Crystal	System	Functional	Remark	Infrared intensity (per cell, field normal to the surface) [km/mol]
amorphous SiO2 surface with 4.1 OH groups per nm²	band of the Si-O stretch of O bonded to Hf and Si (mixed with the bend of OH bonded to Si; motion of the slab's own bonds; the lower in wavenumber of 2 such; 2 modes per cell) at the reacting site after the step O-H* + O-Hf(NEtMe)3* → (O)2Hf(NEtMe)2* + HNEtMe (earlier: Hf(NEtMe)4 binds at O-H and loses NEtMe as HNEtMe), computational cell 1.5 nm² in area	r²SCAN+rVV10	not checked against measurements; one small patch, and a learned potential made the glass; the product may have lower forms	3.4